Computed values

At the PBEsol ΔSCF on HSE06 geometries level, an O atom (bonded to 2 Si at 1.61 Å with an angle of 173°; 3.1 Å from the defect's centre; 2.5 Å into the amorphous SiO2 from the interface at the Ga face (0001) of GaN) at a Ga dangling bond (backed by three N) with added F (charge 0; at the interface at the Ga face (0001) of GaN) in a stack of SiO2 on the polar planes of GaN (remark: atoms' shifts narrowly missed their lab check; one small model of the interface) shows a core-level O 1s binding-energy shift (relative to the same atom without the defect) of -0.15 eV, an initial-state part of the O 1s shift (relative to the same atom without the defect) of -0.21 eV and a final-state (screening) part of the O 1s shift (relative to the same atom without the defect) of 0.06 eV.